Computed values

Formula; Symmetry; System; Functional; Average DOS within approximately ±0.4 eV of the Fermi level [states/eV per atom]
Au3Sb2; #166; -; r²SCAN; 0.427
MgSc2Zn; P4mm; neutral Zn vacancy, 32-atom cell; GGA-PBEsol; 1.069
Ni6HfGe4; #187; Fe_Ni defect (11-fold site), 1 in 18; GGA-PBEsol; 0.526
Mg6LaSc; #123; neutral Sc_Mg defect (next to 2 La, 10 Mg and 2 Sc), 32-atom cell; r²SCAN; 0.590
Mg4RhPd2Ag; #166; neutral V_Ag defect, 32-atom cell; revTPSS; 0.405
Y3IrPd2Al3; #157; -; HSE12s; 0.560
CoAu3Al6; #156; Cu_Au defect (next to 7 Al), 1 in 12; rev-vdW-DF2; 0.245
Sr2In3; #12; Pb_In defect (site 1 of 3), 1 in 18; MS-PBEl; 0.681
Ag2CuAl4; #44; neutral V_Al defect (next to 5 Ag, 3 Al and 4 Cu), 35-atom cell; r2SCAN+D4; 0.321
Sc4CN; C2/m; neutral B interstitial, 36-atom cell; SG4; 0.696
TaWMo3N5; #156; neutral V_N defect (site 3 of 5), 40-atom cell; GGA-PBEsol; 0.467
AuAg2S2; I4/mmm; Se substituting for S, 1 in 10; r²SCAN; 0.216